Calculated properties

Hg2SO4 (space group P2/c) by r²SCAN → compression modulus 41 GPa
lutetium thorium carbide LuTh3C4 (space group Cm) by r²SCAN → formation energy from the elements -0.35 eV atom⁻¹
KTl3Zn2B4O10 (space group P1) by HSE06 → calculated bandgap energy 3.99 eV
Mg2Be6Te7Se (space group P-4m2) by HSE06 with spin-orbit coupling → relative weight of the Rashba component in the HSE06 conduction-band-edge spin texture 0.00 %, HSE06 VBM valley splitting 0.000 meV, HSE06+SOC band gap indirectness (E_dir − E_g) 0.08 eV
gallium hafnium selenide Ga2HfSe4 (space group P3m1) by HSE06 → calculated minimum direct band gap 2.14 eV, calculated E_g (with SOC) 1.19 eV, crystal density 5.32 g/cm3, decomposition energy (negative if stable) 1 meV/atom
Sr6YAl(BO3)6 (space group R-3) by a fit to the RPA's screening (on r2SCAN's bands) → range-separation parameter μ 1.44 Å⁻¹
cobalt nickel beryllium silicide Co2Ni2BeSi3 (space group Pn-3m) by r²SCAN → volume 10.2 Å3/atom
rhenium cobalt silicide Re3CoSi4 (space group R3) by r²SCAN → compression modulus 254 GPa
sodium niobium oxide Na23Nb8O32 (space group P1) by HSE06 → calculated bandgap energy 2.39 eV
indium gallium aluminum oxide InGa2AlO6 (space group Pna21) by r2SCAN+rVV10 → energy separation between the highest and second-highest valence bands at the VBM k-point 0.04 eV
Tl2TiO3 (space group Pnma) by an optimally tuned hybrid (PBE-based) → tuned short-range Hartree–Fock exchange fraction 19.0 %, spread Ω of the Wannier function used in the optimal tuning 1.71 Å²
sodium aluminum telluride NaAlTe2 (space group I4/mcm), (110) slab by r2SCAN+rVV10 → ionization potential (IP) 4.11 eV